DFT results

SrNi2P (R-3m) by r2SCAN meta-GGA -> R(450 nm) 43 %, R(550 nm) 43 %, R(633 nm) 51 %, R(650 nm) 52 %
Ca2 Ga4 Pd3 (Fmmm, #69) by r2SCAN meta-GGA -> R(450 nm) 60 %, R(550 nm) 65 %, R(633 nm) 68 %, R(650 nm) 69 %